Computed values

With r2SCAN+rVV10, we obtain for the (101) surface of Cu2HgSnTe2S2 [P1] a surface energy of 0.46 J/m².
With r2SCAN meta-GGA, we obtain for a Ga4Nb2Dy(101) slab [No. 139] a surface energy of 1.61 J/m².
Calculations on a rock-salt LaP(100) slab [No. 225] with r2SCAN+rVV10 yield a surface energy of 0.81 J/m².
With r2SCAN meta-GGA, we obtain for the (110) surface of Sc2ZrCo [Pnma] (no spin) a surface energy of 1.64 J/m².
With r2SCAN meta-GGA, we obtain for a RbC8(001) slab [No. 70] (alt. termination) a surface energy of 0.24 J/m².
Calculations on an InZn2Zr2(210) slab [No. 127] with r2SCAN meta-GGA yield a surface energy of 1.53 J/m².
Calculations on a NbSmN2(110) slab [No. 62] with r2SCAN meta-GGA yield a surface energy of 1.67 J/m².
Calculations on a CuLaBaS3(011) slab [No. 63] with r2SCAN meta-GGA yield a surface energy of 0.57 J/m².
Calculations on a SnCu4P10(11-20) slab [No. 160] with r2SCAN meta-GGA yield a surface energy of 0.87 J/m².
With r2SCAN meta-GGA, we obtain for a FeMn3Ge2(310) slab [No. 8] a surface energy of 1.18 J/m².
Calculations on a Ga3RuZr2(10-10) slab [No. 194] with r2SCAN+rVV10 yield a surface energy of 1.80 J/m².
Calculations on a Sn2Na2Se3(100) slab [No. 14] with r2SCAN+rVV10 yield a surface energy of 0.35 J/m².
Calculations on the (100) surface of RhAu8 [I4/mmm] with r2SCAN+rVV10 yield a surface energy of 1.53 J/m².
Calculations on a FeHo2BaS5(101) slab [No. 140] with r2SCAN meta-GGA (remark: perhaps lowered by a distortion) yield a surface energy of 0.63 J/m².
With r2SCAN meta-GGA, we obtain for a TiTl2O3(101) slab [No. 62] a surface energy of 0.20 J/m².
With r2SCAN meta-GGA, we obtain for a 9R perovskite BaSiO3(10-14) slab a surface energy of 0.50 J/m².